Computed values

We ran DD-PBE0 on HSE06 geometries on an interstitial O atom (O(i)) in hexagonal GaN (charge -1, spin 1/2, about Cs symmetry, nucleus: Ga with 4 N at 1.83 to 1.97 Å, 1.83 Å from the atom with the most spin) (remark: this charge is never the stable one; the sign means little, as η is near 1) and found that its CQ(⁶⁹Ga) is -23.3 MHz.